DFT results

We ran r2SCAN+rVV10 shifted to the HSE06 gap on C7H5ClO3 in P21/c and found that its refractive index n at 19° from [100] (λ = 589 nm) is 1.62, its index of refraction at 589 nm for light polarized 24° from the c-axis is 1.95 and its nb(589 nm) is 2.08.
When Lu4O4Se3 in Amm2 is calculated with r2SCAN shifted to the HSE06 gap, the refractive index n along [100] at λ = 589 nm is 5.42, the nb(589 nm) is 2.46 and the n (E ∥ c, λ = 589 nm) is 2.32.
We ran r2SCAN+U shifted to the HSE06 gap on BiV5O10 in C2/m and found that its refractive index n along [100] at λ = 589 nm is 2.11, its refractive index at 589 nm normal to the ab plane is 2.63 and its nb(589 nm) is 3.37.
When NaAcTiO4 in P4/nmm is calculated with r2SCAN shifted to the HSE06 gap, the no(589 nm) is 2.02 and the n (E ∥ c, λ = 589 nm) is 2.05.
When Na3Tm2BiS6 in C2/m is calculated with r2SCAN shifted to the HSE06 gap, the refractive index at 589 nm normal to the ab plane is 2.41, the refractive index n along [100] at λ = 589 nm is 2.60 and the nb(589 nm) is 2.60.
We ran r2SCAN shifted to the HSE06 gap on Ga2CrNpO8 in Cmmm and found that its refractive index n along [100] at λ = 589 nm is 2.67, its nb(589 nm) is 2.19 and its n (E ∥ c, λ = 589 nm) is 2.49.
We ran r2SCAN shifted to the HSE06 gap on K2Bi2Al2O7 in P-3m1 and found that its no(589 nm) is 1.86 and its n (E ∥ c, λ = 589 nm) is 1.82.
We ran r2SCAN shifted to the HSE06 gap on K2TiSi6O15 in Cc and found that its refractive index n at 16° from [100] (λ = 589 nm) is 1.60, its nb(589 nm) is 1.61 and its index of refraction at 589 nm for light polarized 33° from the c-axis is 1.62. Measurements on K2TiSi6O15 (davanite, P-1) find a refractive index of 1.69 (at 589 nm, greatest principal value).
When GdHPo in P-6m2 is calculated with r2SCAN shifted to the HSE06 gap, the no(589 nm) is 3.76 and the n (E ∥ c, λ = 589 nm) is 4.04.
When RbAgZrSe2S in P21/m is calculated with r2SCAN+rVV10 shifted to the HSE06 gap, the refractive index n at 18° from [100] (λ = 589 nm) is 2.73, the index of refraction at 589 nm for light polarized 39° from the c-axis is 3.17 and the nb(589 nm) is 3.32.
We ran r2SCAN+rVV10 shifted to the HSE06 gap on Fr2Pd3S4 in Fmmm and found that its refractive index n along [100] at λ = 589 nm is 2.78, its nb(589 nm) is 2.78 and its n (E ∥ c, λ = 589 nm) is 2.81.
When LiSnF5 in C2/c is calculated with r2SCAN shifted to the HSE06 gap, the index of refraction at 589 nm for light polarized 3° from the c-axis is 1.39, the n(589 nm) nearly ⊥ bc is 1.40 and the nb(589 nm) is 1.41.
We ran r2SCAN+rVV10 shifted to the HSE06 gap on C16H22F4I2N2 in P-1 and found that its refractive index n at 45° from [100] (λ = 589 nm) is 1.62, its n(589 nm) at 47° from the b axis is 1.74 and its refractive index n at 49° from [100] (λ = 589 nm) is 2.02.
We ran r2SCAN+U+rVV10 shifted to the HSE06 gap on Tl2CoCl2F2 in C2/m and found that its refractive index at 589 nm nearly normal to the ab plane is 1.97, its refractive index n at 6° from [100] (λ = 589 nm) is 2.00 and its nb(589 nm) is 2.02.
When LiTl2AgF8 in P-1 is calculated with r2SCAN shifted to the HSE06 gap, the refractive index n at 33° from [100] (λ = 589 nm) is 1.44, the index of refraction at 589 nm for light polarized 47° from the c-axis is 1.71 and the n(589 nm) at 40° from the b axis is 1.81.
We ran r2SCAN+rVV10 shifted to the HSE06 gap on Zn2I3Br in Pmm2 and found that its refractive index n along [100] at λ = 589 nm is 2.11, its nb(589 nm) is 2.16 and its n (E ∥ c, λ = 589 nm) is 2.14.